Computed values

low-density a-InGaZnO$_4$ (ρ = 4.75 g/cm³), In atom (bonded to 5 O and 1 H; to 6 O without the defect; 2.13 Å from the defect) at an O vacancy holding two H (charge 0; as two H on metals; the missing O was bonded to 2 In, 1 Ga and 1 Zn; nearest metals In at 2.0 Å, Ga at 2.3 Å, In at 2.5 Å, Zn at 2.5 Å and Zn at 3.4 Å) / r²SCAN (remark: not checked against measurements; a learned potential made the glass; with the core hole its sign may differ) / initial-state In 1s binding-energy shift (relative to its element's mean in the defect-free film) -0.09 eV / initial-state In 1s binding-energy shift (relative to the same atom without the defect) 0.09 eV